| compound | symmetry | system | method | shortest Cu–S separation, defect charge +2 [Å] | shortest Cu–S separation, defect charge +1 [Å] |
|---|---|---|---|---|---|
| S3SeZn4 | P-43m | Cu interstitial defect, chemically ordered alloy | DD-RSH-CAM | 2.28 | 2.35 |